Simulation summary

According to LAK on r2SCAN geometries, a Ga atom (neighbours O at 1.79, 1.82, 1.85 and 1.94 Å; nearest metal Ga at 3.01 Å; 2.51 Å from the defect) at interstitial H (charge +1; as a hydroxyl; nearest metals Zn at 2.5 Å, Ga at 2.5 Å, Zn at 2.5 Å, Ga at 2.7 Å and Zn at 3.0 Å) in low-density non-crystalline InGaZnO4 (mass density 5.53 g/cm³) (remark: such values missed their lab check; a learned potential made the glass; the sign means little, as η is near 1) has a ⁷¹Ga QCC (C_Q) of 19.0 MHz and an EFG asymmetry parameter η of 0.92.